Ge2 Pt1 Zr1 (space group P4/nmm), keeping the ZrCoGe₂ lattice | PBEsol | electron-phonon resistivity at 300 K: 20.7 uOhm cm
Ti2TaAlC2 (space group P3m1) | PBEsol | electron-phonon resistivity at 300 K: 33.4 uOhm cm
B4 Hf1 Ta1 (space group P6/mmm) | r2SCAN | electron-phonon resistivity at 300 K: 6.4 uOhm cm
C1 N3 V4 (space group P2/m), keeping the Nb₄CN₃ lattice | PBEsol (remark: doubtful) | electron-phonon resistivity at 300 K: 110.1 uOhm cm